Calculated properties

| Formula | Case | Method | Remark | Result |
|---|---|---|---|---|
| interstitial oxygen near the interface between amorphous Al<sub>2</sub>O<sub>3</sub> and the underlying amorphous In<sub>3</sub>GaZn<sub>2</sub>O<sub>8</sub> | 1.4 Å into the amorphous Al2O3 from interface 2, bonded to 1 Al + 2 O at charge +2, bonded to 3 Al + 1 In at charge -2 | HSE06 hybrid DFT | one site in one model; this method missed its lab check | Fermi-contact term A<sub>iso</sub> for O-17, atom of highest spin density, q = -1 -49.5 MHz |
| Ga substituting for Si near the SiO<sub>2</sub>/GaN interfaces on both polar faces | 5.7 Å into the amorphous SiO2 from interface 2, the N face, (000-1), of GaN against SiO2, at a site bonded to 4 O | HSE06 hybrid DFT | one site in one model; this method missed its lab check | Fermi-contact term A<sub>iso</sub> for O-17, atom of highest spin density, q = 0 -48.2 MHz |
| substitutional Zn on an Hf site near the amorphous HfO<sub>2</sub>/amorphous In<sub>3</sub>GaZn<sub>2</sub>O<sub>8</sub> interface | 2.0 Å into the amorphous HfO2 from interface 1, at a site bonded to 8 O | HSE06 hybrid DFT | one site in one model; this method missed its lab check | Fermi-contact term A<sub>iso</sub> for O-17, atom of highest spin density, q = +1 -48.3 MHz |
| N on O's site near the interface of amorphous Al2O3 on amorphous InGa3Zn2O8 | 2.5 Å into the amorphous InGa3Zn2O8 from interface 1, at a site bonded to 2 Ga + 2 Zn | HSE06 hybrid DFT | one site in one model; this method missed its lab check | Fermi-contact term A<sub>iso</sub> for O-17, atom of highest spin density, q = +2 -46.2 MHz |
| extra oxygen atom in an interstitial position near the boundary between Al<sub>2</sub>O<sub>3</sub> (amorphous) and In<sub>2</sub>O<sub>3</sub>(001) (bixbyite) | 0.0 Å into the amorphous Al2O3 from interface 2, bonded to 1 Al + 1 In + 1 O at charge +2, bonded to 4 In at charge -2 | HSE06 hybrid DFT | one site in one model; this method missed its lab check | Fermi-contact term A<sub>iso</sub> for O-17, atom of highest spin density, q = +1 -59.3 MHz |
| interstitial O near the interface of amorphous Al2O3 on amorphous InGaZn4O7 | 5.7 Å into the amorphous InGaZn4O7 from interface 1, bonded to 1 Ga + 2 Zn at charge +1, bonded to 3 Ga at charge -2 | HSE06 hybrid DFT | one site in one model; the defect moves or rebonds away from this site; this method missed its lab check | Fermi-contact term A<sub>iso</sub> for O-17, atom of highest spin density, q = +1 -48.4 MHz |
| substitutional Si on an Hf site near the amorphous HfO<sub>2</sub>/amorphous InGaZn<sub>4</sub>O<sub>7</sub> interface | 2.5 Å into the amorphous HfO2 from interface 1, at a site bonded to 7 O | HSE06 hybrid DFT | one site in one model; this method missed its lab check | Fermi-contact term A<sub>iso</sub> for O-17, atom of highest spin density, q = +1 -54.9 MHz |
| interstitial oxygen near the interface between amorphous Al<sub>2</sub>O<sub>3</sub> and the underlying amorphous InGaZnO<sub>4</sub> | 5.0 Å into the amorphous Al2O3 from interface 2, bonded to 1 O at charge +2, bonded to 3 Al at charge -2 | HSE06 hybrid DFT | one site in one model; its depth differs with its charge; this method missed its lab check | Fermi-contact term A<sub>iso</sub> for O-17, atom of highest spin density, q = +1 -55.8 MHz |
| Ge on Hf's site near the interface of amorphous HfO2 on amorphous SiO2 | 0.1 Å into the amorphous HfO2 from interface 2, at a site bonded to 7 O | HSE06 hybrid DFT | one site in one model; this method missed its lab check | Fermi-contact term A<sub>iso</sub> for O-17, atom of highest spin density, q = +1 -53.5 MHz |